Simulation summary

| formula | system | theory | remark | result |
|---|---|---|---|---|
| F diffusing outward at the Ir(111) surface | the most weakly bound atom of an adsorbed layer of 10.3 F atoms/nm² (6 per cell), with the others left on the surface, from its most stable site 2.15 to 4.3 Å deep to that on the surface | BEEF-vdW on rescaled rev-vdW-DF2 geometries | not checked against measurements; the saddle leads to a state with a displaced host atom; not the effective barrier, as the route passes a lower minimum that would trap the atom | energy of the saddle point relative to the starting site, without zero-point energy -0.02 eV |
| α-cristobalite SiO2(101) with 4.9 single silanols per nm² | O atom (in C2H6ClO3Si; bonded to O and C; accepting an H bond from O) of the adsorbed product of the step O-SiMe2Cl* + O3 → O-SiMeCl(OOOMe)* (earlier: SiMe2Cl2 binds at O-H and loses Cl as HCl), coverage 0.61 per nm² | r2SCAN on r2SCAN+rVV10 geometries | the product may have lower forms | O Bader charge (ground state) -0.57 e |